PBEsol+SOC gives tetragonal Fe2Co intermetallic (I4/mmm, no. 139) (at 8 GPa) a magnetization M of 2.31 μB/atom.
DFT (LDA) predicts that rhombohedral nickel tin fluoride NiSnF6 (R-3, no. 148) (-3% uniaxial strain along [0001], other dimensions held) has a magnetization M of 0.25 μB/atom.
DFT-r2SCAN gives tetragonal Fe6Pt4NiPd intermetallic (I4/mmm, no. 139) a magnetization M of 1.77 μB/atom.
MS-PBEl gives orthorhombic Fe5Ga intermetallic (Cmmm, no. 65) (-1.6% biaxial strain in the (001) plane) a magnetization M of 2.04 μB/atom.
r2SCAN+SOC predicts that tetragonal WFe2Ni intermetallic (I4/mmm, no. 139) has a magnetization M of 0.88 μB/atom.
DFT-PBEsol predicts that triclinic RuFrCl2F4 (P-1, no. 2) (remark: not the ground state) has a magnetization M of 0.38 μB/atom.
WC predicts that CsCl-type cobalt monosilicide (Pm-3m, no. 221) has a magnetization M of 0.26 μB/atom.
rVV10 gives 1T-vanadium(IV) sulfide a magnetization M of 0.19 μB/atom.